Si7C (space group P-43m) by PBEsol -> average volume per atom 17.2 Å^3/atom
GeSc2Se2Te2 (space group Imm2, No. 44) by PBE -> average volume per atom 26.6 Å^3/atom
ordered Sn0.25Si0.25Ge0.5 (space group Fmm2, No. 42) by GFN1-xTB (tight binding) -> average volume per atom 19.0 Å^3/atom
Al2Pd (space group Fm-3m, No. 225) by PBEsol -> average volume per atom 17.0 Å^3/atom